First-principles data

[rev-vdW-DF2] MoF6 on B/Mo(321) at an B precoverage of 16.2 atoms/nm², 1.11 nm² cell (remark: this method missed its lab check on clean surfaces; the search may have missed a lower arrangement of the layer): adsorption energy ΔE_ads (exothermic negative) = -2.00 eV
[optB88-vdW//rev-vdW-DF2] AlH3(N(CH3)3) adsorbed on Ir(111) precovered with 1.9 hfac per nm², 1.61 nm² cell, hfac: hexafluoroacetylacetonate (remark: the same calculation in rev-vdW-DF2 missed its lab check on clean surfaces; it may split as it lands): adsorption energy ΔE_ads (exothermic negative) = -4.86 eV
[rev-vdW-DF2] Ru(MeCp)2 adsorbed on Ru(0001) precovered with 7.5 O per nm², 1.59 nm² cell (remark: this method missed its lab check on clean surfaces): adsorption energy ΔE_ads (exothermic negative) = -1.38 eV, coverage-induced change in adsorption energy from the clean surface (positive if weaker) = -0.08 eV